{"compound": "LaFeAl2O6", "space_group": "R32", "method": "PET-OMat-S (machine-learned potential)", "remark": "not the ground state", "lowest q = 0 optical phonon frequency ν_opt (minus sign if imaginary) [cm^-1]": -211.7}
{"compound": "CoIr₃Si₄", "space_group": "No. 6", "method": "PET-OMat-S (machine-learned potential)", "lowest q = 0 optical phonon frequency ν_opt (minus sign if imaginary) [cm^-1]": 103.8}